Simulation summary

* gas-phase reaction Mo(CH2CHCH2)4 + HI → Mo(CH2CHCH2)3I + CH3CHCH2: ωB97X-D3(BJ) transition-state entropy at 298 K and 1 bar (relative to the separated reactants, singlet path, step 2 of 2) -120.2 J/(mol K), zero-point contribution to the transition-state enthalpy (relative to the separated reactants, singlet path, step 2 of 2) 11.4 kJ/mol
* gas-phase ligand exchange between NbBr5 and BCl3 to form NbBr4Cl and BBrCl2: ωB97X-D3(BJ) transition-state entropy at 298 K and 1 bar (relative to the separated reactants, singlet path, step 1 of 2) -172.3 J/(mol K), zero-point contribution to the transition-state enthalpy (relative to the separated reactants, singlet path, step 1 of 2) 0.8 kJ/mol
* gas-phase ligand exchange between IrCl3 and SiH2Cl2 to form IrHCl2 and SiHCl3: ωB97X-D3(BJ) transition-state entropy at 298 K and 1 bar (relative to the separated reactants, triplet path, step 2 of 2) -186.8 J/(mol K), zero-point contribution to the transition-state enthalpy (relative to the separated reactants, triplet path, step 2 of 2) 3.2 kJ/mol
* the gas-phase oxygen transfer Cu(hfac) + N2O → CuO(hfac) + N2, hfac: hexafluoroacetylacetonate: ωB97X-D3(BJ) transition-state entropy at 298 K and 1 bar (relative to the separated reactants, triplet path, step 2 of 2) -133.8 J/(mol K), zero-point contribution to the transition-state enthalpy (relative to the separated reactants, triplet path, step 2 of 2) -7.3 kJ/mol